Simulation summary

At the DFT (PBE) level, Ta3ZrSi2 (space group Pmc2_1) (+1.5% biaxial strain in the (001) plane) shows a density of states within about 0.4 eV of the Fermi level of 0.598 states/eV per atom, an energy relative to the unstrained cell of 7.807 meV/atom and a mean in-plane stress, positive in tension of 4.773 GPa.

According to DFT (PBEsol), NbZr2HfO8 (space group P2/m) (remark: doubtful) has a density of states within about 0.4 eV of the Fermi level of 0.332 states/eV per atom.